First-principles data

tetragonal BaSr4Ca4 in I4/mmm, #139, neutral Ba-on-Ca antisite, 27 atoms per supercell, pure elements as reference | r2SCAN+SOC (remark: doubtful: it includes the strain energy of another functional's geometry) | E_form: 0.12 eV
Sc5Sb3S in P63/mcm, In substituting for Sc (8-fold site), 10% In | r2SCAN+SOC | DOS within ~0.4 eV of EF: 0.665 states/eV per atom